DFT results

Ta (space group P42/mnm), helium diffusing interstitially / r2SCAN+rVV10 on rescaled r2SCAN geometries (remark: not checked against measurements) / migration barrier for diffusion along [001] (without zero-point energy): 0.50 eV / migration barrier for diffusion along [001] (with zero-point energy from r2SCAN): 0.47 eV
TaN (space group P-62m), argon diffusing interstitially, on the way Ar takes a site of N and pushes that atom out / PBEsol on rescaled r2SCAN geometries (remark: not checked against measurements; the small cell strains the interstitial, raising its energy; the small cell strains the saddle, raising its energy; a lower path may have been missed) / migration barrier for diffusion along [001] (without zero-point energy): 3.17 eV / migration barrier for diffusion along [001] (with zero-point energy from r2SCAN): 3.14 eV